Crystal, Space group, Case, Functional, Remark, Result
wolframite-type TaScO₄, -, "substitutional Hf on the Ta site, 25% Hf doping", r²SCAN+D3(BJ), -, net spin magnetisation per cell 1 Bohr magnetons; largest atomic spin magnetic moment 0.160 Bohr magnetons
KAuTe, P63/mmc, "Sb substituting for Te, 1 in 8", PBEsol0, doubtful, net spin magnetisation per cell 0.000 Bohr magnetons; largest atomic spin magnetic moment 0.000 Bohr magnetons
ordered MoSe₁.₅Te₀.₅, "Imm2, No. 44", "substitutional Bi on the Mo site (site 2 of 3), 12.5% Bi doping", rev-vdW-DF2, doubtful, net spin magnetisation per cell 0.412 Bohr magnetons; largest atomic spin magnetic moment 0.116 Bohr magnetons
inverse spinel TiMg₂O₄, "Imma, No. 74", "substitutional N on the O site (next to 3 Mg and 1 Ti), 1 out of 16", PBEsol+U, -, net spin magnetisation per cell 0.999 Bohr magnetons; largest atomic spin magnetic moment 0.501 Bohr magnetons
TiYSi₂O₇, "C2, No. 5", "neutral interstitial Ti, 33 atoms per supercell", PBEsol, -, net spin magnetisation per cell 5 Bohr magnetons; largest atomic spin magnetic moment 1.058 Bohr magnetons
RePbF₆, "R3̄, No. 148", "neutral interstitial F, 32 atoms per supercell", LDA, -, net spin magnetisation per cell 11 Bohr magnetons; largest atomic spin magnetic moment 2.127 Bohr magnetons
As₂S₅, "C2/c, No. 15", "substitutional Sn on the As site, 1 out of 8", rVV10, -, net spin magnetisation per cell 1 Bohr magnetons; largest atomic spin magnetic moment 0.199 Bohr magnetons
CrI3, -, "Mn substituting for Cr in a sheet, 1 in 8", r²SCAN, -, net spin magnetisation per cell 25 Bohr magnetons; largest atomic spin magnetic moment 4.236 Bohr magnetons
Mg₂SiO₄, "P3̄m1, No. 164", "substitutional As on the Si site, 1 out of 6", AM05, -, net spin magnetisation per cell 0.999 Bohr magnetons; largest atomic spin magnetic moment 0.254 Bohr magnetons
TlAgNa₂F₆, "R3, No. 146", "substitutional Pb on the Tl site, 1 out of 4", mBEEF, -, net spin magnetisation per cell 1 Bohr magnetons; largest atomic spin magnetic moment 0.223 Bohr magnetons
As2S2Se, -, "Zn substituting for As (site 2 of 2) in a sheet, 1 in 8", PBEsol, -, net spin magnetisation per cell 1 Bohr magnetons; largest atomic spin magnetic moment 0.197 Bohr magnetons
WFe₂, "P6₃/mmc, No. 194", "substitutional Hf on the W site, 25% Hf doping", PBEsol, doubtful, net spin magnetisation per cell 3.062 Bohr magnetons; largest atomic spin magnetic moment 0.954 Bohr magnetons
GaSnF₅, "C2/c, No. 15", "substitutional Bi on the Sn site, 1 out of 4", mBEEF, -, net spin magnetisation per cell 1 Bohr magnetons; largest atomic spin magnetic moment 0.375 Bohr magnetons
HgAcO₆I, "P312, No. 149", "neutral interstitial I, 27 atoms per supercell", PBEsol+SOC, "doubtful: the moment doesn't fit the electron count, so bands are partly filled on this k-mesh", net spin magnetisation per cell 0.817 Bohr magnetons; largest atomic spin magnetic moment 0.289 Bohr magnetons; maximum on-site orbital magnetic moment (absolute value) 0.034 Bohr magnetons
K2NiF4-type SnBa₂O₄, -, "substitutional Li on the Sn site, 1 out of 5", r²SCAN+D3(BJ)-ATM, -, net spin magnetisation per cell 3 Bohr magnetons; largest atomic spin magnetic moment 0.706 Bohr magnetons
Cu₂Ni₃Ca, "P6/mmm, No. 191", "substitutional Co on the Ni site, 1 out of 18", PBEsol, doubtful, net spin magnetisation per cell 2.208 Bohr magnetons
In₈P₃As₂Sb₃, "Cm, No. 8", "neutral In vacancy (site 3 of 8), 48 atoms per supercell", r²SCAN, "doubtful: the moment doesn't fit the electron count, so bands are partly filled on this k-mesh", net spin magnetisation per cell 1.278 Bohr magnetons; largest atomic spin magnetic moment 0.140 Bohr magnetons
BaSrNCl, R3m, "neutral Ba vacancy, 28-atom cell", r²SCAN+D3(BJ), -, net spin magnetisation per cell 2 Bohr magnetons; largest atomic spin magnetic moment 0.592 Bohr magnetons
LiNbO3-type ZnGeO₃, -, "substitutional B on the Ge site, 1 out of 8", TM, -, net spin magnetisation per cell 0.999 Bohr magnetons; largest atomic spin magnetic moment 0.119 Bohr magnetons
Fe₂UP₂, "I4/mmm, No. 139", "substitutional Mn on the Fe site, 1 out of 10", PBEsol, doubtful, net spin magnetisation per cell 0.937 Bohr magnetons; largest atomic spin magnetic moment 0.257 Bohr magnetons
AuScO₃, "Cmmm, No. 65", "neutral Au vacancy (site 2 of 2), 30 atoms per supercell", PBEsol, -, net spin magnetisation per cell 1 Bohr magnetons; largest atomic spin magnetic moment 0.464 Bohr magnetons
cubic CaSiO₃ perovskite, "Pm3̄m, No. 221", "substitutional Hf on the Ca site, 1 out of 8", PBEsol, "doubtful: the moment doesn't fit the electron count, so bands are partly filled on this k-mesh", net spin magnetisation per cell 1.364 Bohr magnetons; largest atomic spin magnetic moment 0.697 Bohr magnetons
PdRb₂I₆, "I4/m, No. 87", "neutral I-on-Pd antisite, 36 atoms per supercell", optB86b-vdW, doubtful, net spin magnetisation per cell 0.001 Bohr magnetons; largest atomic spin magnetic moment 0.000 Bohr magnetons
monoclinic ZrO₂, "P2₁/c, No. 14", "substitutional Sr on the Zr site, 1 out of 8", TM, "doubtful: the moment doesn't fit the electron count, so bands are partly filled on this k-mesh", net spin magnetisation per cell 0.997 Bohr magnetons; largest atomic spin magnetic moment 0.371 Bohr magnetons